Computed values

## La2NiGe3 (P6/mmm)
DFT-r2SCAN results
interband contribution to ε_2 at 3 eV: 12
interband contribution to ε_2 at 5 eV: 8.6

## MgCu₅Al₇ (Imm2, orthorhombic)
DFT-r2SCAN results
interband contribution to ε_2 at 3 eV: 15
interband contribution to ε_2 at 5 eV: 5.3

## Rh₅BeGa₄ (P4/mmm, tetragonal)
DFT-r2SCAN results
interband contribution to ε_2 at 3 eV: 14
interband contribution to ε_2 at 5 eV: 4.6

## Sr₂Ag₅Ga₅ (Pmmm, orthorhombic)
DFT-r2SCAN results
interband contribution to ε_2 at 0.5 eV: 66
interband contribution to ε_2 at 0.75 eV: 45
interband contribution to ε_2 at 1 eV: 26
interband contribution to ε_2 at 1.25 eV: 24
interband contribution to ε_2 at 1.5 eV: 20
interband contribution to ε_2 at 2 eV: 15